Computed values

r²SCAN on r²SCAN+rVV10 geometries gives a surface Mo atom (bonded to H and 10 Mo; level with the adsorbate-free surface's top heavy atom; one of 2 alike) beside reacted MeOH (split into CH3O (on Mo) and H (on Mo)) on pristine molybdenum (110) substrate (coverage = 0.89/nm2) (remark: other products may be lower) a Bader atomic charge q(Mo) in the electronic ground state of 0.09 e, a Bader atomic charge q(Mo) in the core-hole final state, hole charge counted of -0.34 e and a range (max − min) of Mo 3d5/2 shifts over like atoms in the initial-state approximation of 0.08 eV.